First-principles data

PBEsol predicts that polar orthorhombic (Pca21) Hf0.5Zr0.5O2 with Y on 6.25% of the cation sites and compensating vacancies on 1.56% of the O sites (ε = +2% (biaxial), (111) film, Hf15Zr15Y2O63 SQS supercell, uniform P reversal, spacer and polar layers trading places) (remark: not checked against measurements) has a switching barrier Eb of 26.3 meV per formula unit, an E_reversed − E_initial (dopants fixed in place) of 9.1 meV per formula unit and a Ps along c (ΔP/2) of 43.2 μC cm⁻².
rev-vdW-DF2 predicts that cyclo-[C(C(C)(CH2))CHCHC(CO)CHCH] on Ru(10-11) (remark: this method missed its lab check) has a ΔE_form with CH4, H2O and H2 gases as the energy reference of 7.84 eV.
r²SCAN+rVV10 gives wurtzite AlN with Zn on 16.7% of the cation sites and Si on 16.7% of the cation sites ((0001) film at +2% biaxial strain, one quasi-random Al32Zn8Si8N48 cell, single domain) an electronic (clamped-ion) part of the piezoelectric coefficient e33 of -0.46 C/m², a relaxed-ion minus clamped-ion piezoelectric constant e33 of 2.01 C/m² and an elastic constant C33 without internal-strain relaxation of 454 GPa.
scalar-relativistic MP2 gives an isolated neutral Zn–I atom pair (lowest electronic state found, head-on collision, vs. center-of-mass energy) (remark: not checked against measurements) a r_min(E = 1 eV) of 1.931 angstrom, a r_min(E = 3 eV) of 1.822 angstrom, a r_min(E = 10 eV) of 1.622 angstrom, a r_min(E = 30 eV) of 1.386 angstrom, a r_min(E = 100 eV) of 1.113 angstrom and a r_min(E = 300 eV) of 0.884 angstrom.
r²SCAN+rVV10 predicts that H2 adsorbed on clean (110) surface of molybdenum (surface cell area 1.12 nm²) has a non-dissociative adsorption energy (negative if bound) of -0.50 eV.
rev-vdW-DF2//r²SCAN+rVV10 predicts that the reaction N-H* + MgCp2 → N-Mg(C5H5)* + CpH (first ligand exchange) on β-Si3N4(0001) with 6.0 NH2 and 6.0 NH per nm² (1.50 nm² cell) (remark: not checked against measurements) has an energy of adsorption before reaction, with negative values for bound states of -0.61 eV, an energy change on going from the separated reactants to the separated products of 0.12 eV, a best-site reaction energy including product desorption, from separated reactants to separated products (best of the sites found) of -0.27 eV and a pre-desorption reaction energy, from separated reactants to adsorbed products of 0.41 eV.
PBEsol (partly with r²SCAN force constants) + T-matrix and Boltzmann transport gives the point defect As_C in 4H-SiC (P63mc) (4H, hex. C site, net charge +1, excl. free-carrier scattering, orientation avg.) (remark: the same calculation in r2SCAN missed its lab check on dopants that give free carriers; the defect's scattering is probably a little low) a defect concentration nd that lowers κL by 10% at room temperature of 2e+18 cm⁻³ and a defect concentration nd that lowers κL by 50% at room temperature of 5.3e+19 cm⁻³.
ωB97M-V//ωB97X-D3(BJ) predicts that the gas-phase reaction SiH(CH3)3 + HCOOH → SiH(CH3)2(OCHO) + CH4 (remark: this method missed its lab check on activation energies) has a H(TS) − H(separated reactants) at 298 K on the singlet (S = 0) surface of 156.1 kJ/mol.
RPBE//r²SCAN+rVV10 gives the etch step (*O)2SiF2 + FNO(g) → (*O)SiF3 + *ONO (FNO breaking the Si-O back bond; once the site has reacted with 1 HF) on SiO2(101) (α-cristobalite, 4.9 F/nm²) (cell area 1.63 nm²) (remark: r2SCAN+rVV10 missed its lab check on barriers; a lower path may exist) an Ea (from the adsorbed state) of 0.80 eV, an E(TS) − E(separated reactants) of 0.97 eV, a backward barrier of 0.55 eV and an overall activation barrier ΔE‡ (largest uphill difference between any state and a subsequent one) of 0.97 eV.
ωB97X-D3(BJ) gives the product complex (PC) of MoOF4(g) + Si(NH2)3(g) → MoF4(g) + Si(O)(NH2)3(g) (doublet; second reactant: a molecular model of a K centre, which is a threefold Si with an unpaired electron; surface modeled: silicon nitride) a relative entropy at 298 K and 1 bar (vs. separated reactants) of -183.9 J/(mol K), a Mo–N bond length (additional bond between the reactants) of 2.28 angstrom, a Mayer bond order of the extra molybdenum–nitrogen bond connecting the two reactant fragments of 0.50, a Hirshfeld partial charge summed over the first reactant's atoms of -0.48 e and a net spin population (α − β) on the first reactant moiety of 0.98.
transition-state theory on r²SCAN+rVV10 gives RuO4 adsorbed on bare tetragonal W2N(001), of the β-Mo2N type (surface cell area 1.46 nm², p = 10 Pa) (remark: not checked against measurements; the slab has a lower form) a log10(equilibrium coverage) of the molecularly adsorbed species at 250 °C, as a fraction of sites and with reactions neglected of 0.0.
transition-state theory on rev-vdW-DF2//r²SCAN+rVV10 (no better than guessing on published processes) predicts that the initial uptake of (cyclopentadienyl)trimethoxohafnium with no inhibitor on bare Cu(111) versus amorphous Al2O3 with 7.2 OH per nm² (precursor at 10 Pa) (remark: this method missed its lab check on sticking probabilities; first steps on ideal surfaces, not a film's selectivity; one patch of a glass that a learned potential made; the limits are for a further step that takes 1 s or no time; the slab has a lower form; this approach missed its lab check on selectivity) has a lower bound on log10(r_uptake on Cu(111) / r_uptake on Al2O3) at 150 °C of -7.9, a lower bound on log10(r_uptake on Cu(111) / r_uptake on Al2O3) at 250 °C of -10.0, a lower bound on log10(r_uptake on Cu(111) / r_uptake on Al2O3) at 350 °C of -11.2, a log10(uptake rate on Cu(111) / uptake rate on Al2O3) at 150 °C, upper limit of -6.7, a log10(uptake rate on Cu(111) / uptake rate on Al2O3) at 250 °C, upper limit of -7.0 and a log10(uptake rate on Cu(111) / uptake rate on Al2O3) at 350 °C, upper limit of -7.0.
rev-vdW-DF2 predicts that a 2-atom W cluster on Si(111), with one CH3 on each top Si atom (lowest form found, unreacted with the surface) (remark: the same calculation in r2SCAN+rVV10 missed its lab check; rests on an intact structure that is metastable against reacting with the surface) has a binding energy per atom relative to isolated adatoms (positive = bound) of 2.58 eV and a detachment energy of one atom to an isolated adatom of 5.16 eV.
RPBE//r²SCAN+rVV10 predicts that initially bare HfO2(-111) (monoclinic phase), 6.9 O/nm² exchanged, 2 Br in for every O out (1.31 nm² supercell) (remark: a rebuilt layer, which a real surface needn't reach) has a shift of the vacuum level from the unmodified surface, relative to the potential deep in the slab of 1.99 eV.
r²SCAN on r²SCAN+rVV10 geometries predicts that a C atom (bonded to H, 2 C and Ru, and to Ir of the surface) of intact adsorbed Ru(EtCp)2 on pristine iridium (111) substrate (adsorbate coverage of 0.98 per nm²) (remark: partly dissociated, with a bond stretched by over 18%; at best metastable, as a reacted form is lower) has a C Bader charge (ground state) of -0.19 e, a Bader charge of C with the core hole (hole charge included) of -1.01 e and an adsorbate's uptake of Bader electrons in response to core ionisation (overstates the charge transfer) of 0.68.
r2SCAN gives Ce-substituted Pca2₁ HfO2, 6.25% of cation sites ((001) layer strained biaxially by -3%, random alloy modelled by a single Hf30Ce2O64 SQS, no domain walls, long axis as 1 and polarization direction as 3, fluorite taken as the nonpolar reference) (remark: not checked against measurements) a piezoelectric constant e31 of -0.73 C/m², a piezoelectric constant e32 of -1.51 C/m², a piezoelectric constant e15 of 0.05 C/m² and a piezoelectric constant e24 of 0.85 C/m².
LAK with a full core hole on r²SCAN geometries gives an O atom (of a hydroxyl; neighbours Zn at 2.07 Å (which has 4 O), In at 2.22 Å (5 O); H at 0.998 Å; 1.0 Å from the defect) at interstitial H (charge +1; as a hydroxyl; nearest metals Zn at 2.5 Å, In at 2.6 Å, Ga at 2.7 Å, In at 2.8 Å and Zn at 2.9 Å) in amorphous In-Ga-Zn-O (In:Ga:Zn = 1:1:4) (remark: such values missed their lab check; a learned potential made the glass) an E_onset(with defect) − E_onset(without defect) for the same atom's O K-edge absorption of 1.37 eV and an O K-edge XAS spectral centroid relative to that of the same atom in the absence of the defect of 0.74 eV.
r2SCAN predicts that an In atom (neighbours O at 2.08, 2.13, 2.14, 2.25, 2.27 and 2.33 Å; nearest metal Ga at 3.18 Å; 4.26 Å from the defect) at an O vacancy holding one H (charge 0; as H on metal; the missing O was bonded to 1 In and 2 Ga; nearest metals In at 1.8 Å, Ga at 1.9 Å, Ga at 2.4 Å, Zn at 2.8 Å and In at 3.0 Å) in amorphous In-Ga-Zn oxide (In:Ga:Zn = 2:3:1) (remark: not checked against measurements; a learned potential made the glass; this method's Ga and In couplings were 30 to 70% too small in two measured radicals; the isotropic part lacks core polarization; this form is never the stable one in HSE06) has an isotropic part of the ¹¹⁵In hyperfine tensor of 69.3 MHz, a principal ¹¹⁵In hyperfine coupling constant of least magnitude of 67.1 MHz, an intermediate-magnitude principal value of the ¹¹⁵In hyperfine tensor of 67.2 MHz and a ¹¹⁵In HFCC (largest-magnitude principal component) of 73.5 MHz.
LAK on r²SCAN geometries predicts that a Ga atom (bonded to 5 O; 3.18 Å from the defect) at interstitial H (charge -1; as H on metal; nearest metals Ga at 1.6 Å, In at 2.5 Å, In at 2.8 Å, In at 3.1 Å and Ga at 3.2 Å) in amorphous InGaZnO4 (remark: such values missed their lab check; a learned potential made the glass; usually not the lowest form at this charge) has a ⁷¹Ga NMR quadrupolar coupling parameter C_Q of -6.4 MHz.
ωB97M-V//ωB97X-D3(BJ) gives the H-loss channel forming SnHF2⁻ in DEA to gaseous SnH2F2 (remark: not checked against measurements) a thermodynamic threshold (T = 0 K) of 0.08 eV.
transition-state theory with Eckart tunneling on ωB97M-V//ωB97X-D3(BJ) predicts that the gas-phase abstraction Ir(EtCp)(cod) + H → Ir(cyclo[CH2CH2CHCHCH2CHCHCH])(EtCp) + H2 (cod: 1,5-cyclooctadiene) (remark: not checked against measurements) has a log₁₀ of the second-order rate constant (cm³ molecule⁻¹ s⁻¹) in the infinite-pressure limit at 100 °C of -13.1, a log₁₀ of the second-order rate constant (cm³ molecule⁻¹ s⁻¹) in the infinite-pressure limit at 200 °C of -12.6, a log₁₀ of the second-order rate constant (cm³ molecule⁻¹ s⁻¹) in the infinite-pressure limit at 300 °C of -12.3 and a log₁₀ of the second-order rate constant (cm³ molecule⁻¹ s⁻¹) in the infinite-pressure limit at 400 °C of -12.0.
r2SCAN predicts that an In atom (bonded to 6 O; to 5 O without the defect; 3.85 Å from the defect) at interstitial H (charge -1; as H on metal; nearest metals Zn at 1.7 Å, In at 1.9 Å, In at 3.0 Å, In at 3.3 Å and Ga at 3.4 Å) in amorphous In-Ga-Zn-O (In:Ga:Zn = 3:1:1) (remark: such values missed their lab check, which had only other elements; a learned potential made the glass; usually not the lowest form at this charge) has a ¹¹⁵In nuclear quadrupole coupling constant (C_Q) of 231 MHz and a η (EFG) of 0.65.
ωB97X-D3(BJ) predicts that the reactant complex of the gas-phase reaction Si(CH3)3(N(CH3)2) + HOSiH2OSiH2OH → Si(CH3)3(OSiH2OSiH2OH) + HN(CH3)2 (singlet; second reactant: a molecular model of a pair of neighbouring silanols; surface modeled: silica) has a length of the Si–N bond that is cleaved in the reaction of 1.77 angstrom, a Si-N Mayer bond order (bond broken by the reaction) of 0.91, a length of the H–O bond that is cleaved in the reaction of 1.00 angstrom, a H-O Mayer bond order (bond broken by the reaction) of 0.83, a Si-O internuclear distance for the bond formed in going from reactants to products of 3.78 angstrom and a Mayer bond order of the new Si–O bond made by the reaction of 0.00.
LAK ΔSCF on r²SCAN geometries predicts that a Ga atom (neighbours O at 1.90, 1.92, 1.96 and 1.99 Å; H at 1.74 Å; nearest metal In at 3.07 Å; 1.74 Å from the defect) at an O vacancy holding one H (charge +1; as H on metal; the missing O was bonded to 3 In and 1 Ga; nearest metals Ga at 1.8 Å, In at 2.2 Å, In at 2.3 Å, In at 2.3 Å and In at 3.4 Å) in amorphous In-Ga-Zn-O (In:Ga:Zn = 5:1:3) (remark: not checked against measurements; a learned potential made the glass; without the cell's charged background, about 0.2 eV higher per unit of positive charge) has a Ga 2p core-level binding energy shift relative to the Ga average in the defect-free film of 0.21 eV.
ωB97M-V//ωB97X-D3(BJ) predicts that the gas-phase ion-pair formation e⁻ + Se(NMe2)(OH) → Se(NMe2)⁺ + OH⁻ + e⁻ (remark: not checked against measurements) has a thermodynamic threshold (T = 0 K) of 8.62 eV.
RPBE gives Zn grown pseudomorphically on Rh(111) (remark: the same calculation in r2SCAN+rVV10 missed its lab check on wetting) a formation energy per atom of monolayer 1 relative to the unstrained bulk metal (negative = wetting) of -0.75 eV, a ΔEf (ML 2) per atom vs. unstrained bulk metal of -0.10 eV, a ΔEf (ML 3) per atom vs. unstrained bulk metal of -0.03 eV, an areal energy cost of depositing the first monolayer from the bulk metal (negative if favorable) of -1.86 J/m^2, an Eb per atom at 1 ML vs. free atoms (positive = bound) of 1.49 eV and an overlayer-to-subsurface energy difference per atom, E_sub − E_surf, for the first ML capped by one substrate layer of 0.18 eV.
transition-state theory on optB88-vdW//r²SCAN+rVV10 predicts that HfCl4 adsorbed on a full inhibitor layer of trimethylamine (bound by NMe3 → C3H8N* + ½ H2; 3.4 per nm²) on clean (110) surface of tungsten (surface cell area 1.48 nm², p = 10 Pa) (remark: not checked against measurements; it binds more strongly between the inhibitors; rates may be too high at low temperature; with estimated vibrations) has a log10(equilibrium coverage) of the molecularly adsorbed species at 250 °C, as a fraction of sites and with reactions neglected of -8.1.
r2SCAN predicts that Cl substituting for Rh at the Σ5 (310)[001] symmetric tilt grain boundary in CsCl-type RhAl (one solute atom per 0.84 nm²) (remark: not checked against measurements) has a segregation energy at the most stable site, relative to a substitutional site in bulk RhAl (negative = favorable segregation) of -2.57 eV.
RPBE//rev-vdW-DF2 gives AlF2 on the (211) surface of rhodium (remark: the same calculation in rev-vdW-DF2 missed its lab check) an energy of formation from Al(s), HF(g) and H2(g) of -3.79 eV.
CCSD(T)//ωB97X-D3(BJ) gives gaseous Si(CF3)Cl2 (name: dichloro(trifluoromethyl)silicon) an adiabatic electron affinity of 3.09 eV.
ωB97M-V//ωB97X-D3(BJ) gives the gas-phase dissociative electron attachment e⁻ + TiCl4(PMe3) → TiCl4⁻ + PMe3 (remark: not checked against measurements; far from the other functionals) a thermodynamic threshold (T = 0 K) of -2.28 eV.
RPBE + Boltzmann transport predicts that Cu3Ti-type Cu3Sn (cell chosen so that a < b) (remark: the same calculation in r2SCAN missed its lab check) has a phonon-limited electrical resistivity along a at 673 K of 15.2 micro-ohm cm, an electron-phonon resistivity at 673 K along [010] of 17.5 micro-ohm cm, a c-axis phonon-limited resistivity at 673 K of 19.0 micro-ohm cm and an orientationally averaged phonon-limited resistivity at 673 K of 17.1 micro-ohm cm.